Calculated properties

Task: estimate the r²SCAN result for the Fe-As pair (Fe_Ga–As_N) in hexagonal GaN (global-minimum configuration found for each charge state) (remark: not checked against measurements).
Answer: transition level above valence band (+1/0) 0.95 eV, pressure coefficient of the transition level's height above the valence band (+1/0) 9 meV/GPa and pressure coefficient of the transition level's depth below the conduction band (+1/0) 26 meV/GPa

Q: What does HSE06 give for C on O's site next to a vacancy of O in monoclinic HfO2 (P21/c) (on the O site with 4 Hf neighbours at a mean 2.20 Å and the O site with 3 Hf neighbours at a mean 2.08 Å, net spin 0 μB at charge +2 and 1 μB at charge +1, in a metastable form at charge +1) (remark: it has rearranged away from the named sites; one charge is never the lowest (negative U))?
A: The transition level above valence band (+2/+1) is 4.45 eV and the transition level below conduction band (+2/+1) is 1.27 eV.